beta-Ga2O3 (C2/m), Tc on Ga's site, charge +1, spin 3/2, on the Ga site with 6 O at a mean 2.00 Å, about Cs symmetry, nucleus: Ga with 4 O at 1.82 to 1.86 Å, 3.38 Å from the atom with the most spin, mean of 2 alike, the lower in isotropic coupling's size of 2 such | r2SCAN on HSE06 geometries (remark: the isotropic part lacks core polarization; in a test radical the isotropic part was over 25% off the all-electron value) | isotropic hf interaction constant a of ⁶⁹Ga: 12.5 MHz | ⁶⁹Ga anisotropic hyperfine parameter b (A∥ = a + 2b): 1.12 MHz
GaN, Li_Ga-Mn_Ga pair, charge +1, spin 1/2, about Cs symmetry, nucleus: Ga with 4 N at 1.93 to 2.02 Å, 3.2 Å from the atom with the most spin, mean of 2 alike | HSE06 hybrid DFT (remark: the ground state is unsure; may not be the lowest state of this charge; may be spin-contaminated; the isotropic part lacks core polarization) | isotropic hf interaction constant a of ⁶⁹Ga: 53.1 MHz | ⁶⁹Ga anisotropic hyperfine parameter b (A∥ = a + 2b): 3.88 MHz
GaP, P_Ga, charge +1, spin 1/2, about C3v symmetry, nucleus: Ga with 4 P at 2.35 to 2.43 Å, 4.57 Å from the atom with the most spin, mean of 6 alike | PBEsol on HSE06 geometries (remark: the isotropic part lacks core polarization) | isotropic hf interaction constant a of ⁶⁹Ga: -3.89 MHz | ⁶⁹Ga anisotropic hyperfine parameter b (A∥ = a + 2b): -0.43 MHz
GaAs, Zr_Ga, charge 0, spin 1/2, about D2 symmetry, nucleus: Ga with 4 As at 2.44 to 2.46 Å, 4.06 Å from the atom with the most spin, mean of 4 alike | HSE06 hybrid DFT (remark: the isotropic part lacks core polarization) | isotropic hf interaction constant a of ⁶⁹Ga: 136 MHz | ⁶⁹Ga anisotropic hyperfine parameter b (A∥ = a + 2b): 3.18 MHz